DFT results

With rev-vdW-DF2, we obtain for nickel interstitial embedded in the layer of an unsupported 2H-MoS$_{2}$ monolayer (remark: the same atoms are lower as another defect; not checked against measurements) a binding energy of the free neutral atom to the sheet (positive if bound) of -1.48 eV.